Computed values

Within PBEsol, the band of the bend of OH bonded to Hf and Zr (the higher in wavenumber of 2 such; one mode per cell) at the reacting site after the step Hf-O-H* + ZrCl4 → Hf-O-ZrCl3* + HCl (earlier: HfCl4 binds at O-H and loses Cl as HCl, then H2O replaces the grafted group's Cl with OH, releasing HCl (three times)) on α-cristobalite SiO₂(101) surface with 4.9 single silanol groups per nm² (computational cell 1.6 nm² in area) (remark: not checked against measurements; the product may have lower forms; rough, from few k-points) is found to have an infrared intensity (per cell, summed over both in-plane directions) of 370 km/mol.